anatase titanium dioxide, interstitial Pt ($\mathrm{Pt_{i}}$)
functional: r²SCAN with HSE06 band edges
remark: a lower state may be missing; an unsure finite-size correction; the carriers may be the host's own; a charge may not be stable
zero phonon line (electron capture at charge +5): 3.19 eV
relaxation energy (electron capture at charge +5): 0.65 eV
mean phonon energy (electron capture at charge +5): 76 meV
lower bound on the Huang Rhys factor (electron capture at charge +5): 8.5
classical barrier to nonradiative capture (electron capture at charge +5): 2.50 eV
emission width at 300 K (electron capture at charge +5): 0.55 eV

wurtzite gallium nitride, Co-for-Ga substitution ($\mathrm{Co_{Ga}}$)
functional: r²SCAN with HSE06 band edges
remark: this method missed its lab check on levels
zero phonon line (hole capture at charge -1): 1.80 eV
relaxation energy (hole capture at charge -1): 0.36 eV
mean phonon energy (hole capture at charge -1): 77 meV
lower bound on the Huang Rhys factor (hole capture at charge -1): 4.6
classical barrier to nonradiative capture (hole capture at charge -1): 1.46 eV
emission width at 300 K (hole capture at charge -1): 0.41 eV

h-boron nitride [P6$_3$/mmc], Na-for-B substitution ($\mathrm{Na_{B}}$)
functional: DD-RSH-CAM
remark: a charge may not be stable
zero phonon line (hole capture at charge -1): 3.54 eV
relaxation energy (hole capture at charge -1): 1.35 eV
mean phonon energy (hole capture at charge -1): 71 meV
classical barrier to nonradiative capture (hole capture at charge -1): 0.89 eV
emission peak if radiative (hole capture at charge -1): 2.19 eV
emission width at 300 K (hole capture at charge -1): 0.78 eV

monoclinic arsenic triselenide, interstitial C ($\mathrm{C_{i}}$)
functional: r²SCAN+rVV10 with HSE06 band edges
remark: a lower state may be missing
zero phonon line (hole capture at charge -1): 1.12 eV
relaxation energy (hole capture at charge -1): 0.32 eV
emission width at 300 K (hole capture at charge -1): 0.32 eV

Ge$_4$SSe$_3$ [P$\bar{1}$], Zr-for-Ge substitution ($\mathrm{Zr_{Ge}}$), ordered alloy, Wyckoff position 2i with 1 S and 2 Se neighbors at an average distance of 2.53 Å
functional: HSE
remark: a lower state may be missing
zero phonon line (electron capture at charge +2): 0.94 eV
relaxation energy (electron capture at charge +2): 0.20 eV
mean phonon energy (electron capture at charge +2): 23 meV
lower bound on the Huang Rhys factor (electron capture at charge +2): 9.0
classical barrier to nonradiative capture (electron capture at charge +2): 0.67 eV
emission peak if radiative (electron capture at charge +2): 0.74 eV

B-niobium pentoxide, interstitial Ru ($\mathrm{Ru_{i}}$)
functional: HSE
remark: a lower state may be missing; this method missed its lab check on levels
zero phonon line (electron capture at charge +4): 2.25 eV
relaxation energy (electron capture at charge +4): 0.85 eV
mean phonon energy (electron capture at charge +4): 74 meV
lower bound on the Huang Rhys factor (electron capture at charge +4): 11.5
classical barrier to nonradiative capture (electron capture at charge +4): 0.59 eV
emission peak if radiative (electron capture at charge +4): 1.41 eV

CuAu-ordered AlAs$_2$Ga [P$\bar{4}$m2], interstitial Ti ($\mathrm{Ti_{i}}$), atomically ordered alloy
functional: DD-RSH-CAM
remark: a lower state may be missing; a less sure level; this method missed its lab check on levels
zero phonon line (electron capture at charge +2): 1.18 eV
relaxation energy (electron capture at charge +2): 0.16 eV
mean phonon energy (electron capture at charge +2): 29 meV
lower bound on the Huang Rhys factor (electron capture at charge +2): 5.4
classical barrier to nonradiative capture (electron capture at charge +2): 1.68 eV
emission peak if radiative (electron capture at charge +2): 1.02 eV

2H-molybdenum disulfide [P6$_3$/mmc], Br-for-S substitution ($\mathrm{Br_{S}}$)
functional: DD-RSH-CAM
remark: this method missed its lab check on levels
zero phonon line (hole capture at charge 0): 0.86 eV
relaxation energy (hole capture at charge 0): 0.20 eV
mean phonon energy (hole capture at charge 0): 27 meV
lower bound on the Huang Rhys factor (hole capture at charge 0): 7.4
classical barrier to nonradiative capture (hole capture at charge 0): 0.54 eV
emission peak if radiative (hole capture at charge 0): 0.66 eV

B-tantalum pentoxide, interstitial Pt ($\mathrm{Pt_{i}}$)
functional: r²SCAN with HSE06 band edges
remark: a lower state may be missing
zero phonon line (hole capture at charge +2): 2.40 eV
relaxation energy (hole capture at charge +2): 1.27 eV
mean phonon energy (hole capture at charge +2): 45 meV
lower bound on the Huang Rhys factor (hole capture at charge +2): 28.1
classical barrier to nonradiative capture (hole capture at charge +2): 0.25 eV
emission width at 300 K (hole capture at charge +2): 0.67 eV

rhombohedral aluminum fluoride, interstitial H ($\mathrm{H_{i}}$)
functional: r²SCAN with HSE06 band edges
zero phonon line (hole capture at charge 0): 6.64 eV
relaxation energy (hole capture at charge 0): 4.80 eV
emission width at 300 K (hole capture at charge 0): 1.23 eV

m-hafnium oxide, Nb-for-Hf substitution ($\mathrm{Nb_{Hf}}$)
functional: r²SCAN with HSE06 band edges
remark: this method missed its lab check on levels
zero phonon line (hole capture at charge 0): 3.78 eV
relaxation energy (hole capture at charge 0): 0.78 eV
mean phonon energy (hole capture at charge 0): 76 meV
lower bound on the Huang Rhys factor (hole capture at charge 0): 10.2
classical barrier to nonradiative capture (hole capture at charge 0): 2.90 eV
emission width at 300 K (hole capture at charge 0): 0.60 eV

ferroelectric lithium niobate [R3c], H-for-O substitution ($\mathrm{H_{O}}$)
functional: DD-RSH-CAM
remark: this method missed its lab check on levels
zero phonon line (hole capture at charge 0): 4.99 eV
relaxation energy (hole capture at charge 0): 1.19 eV
mean phonon energy (hole capture at charge 0): 90 meV
lower bound on the Huang Rhys factor (hole capture at charge 0): 13.3
classical barrier to nonradiative capture (hole capture at charge 0): 3.02 eV
emission peak if radiative (hole capture at charge 0): 3.79 eV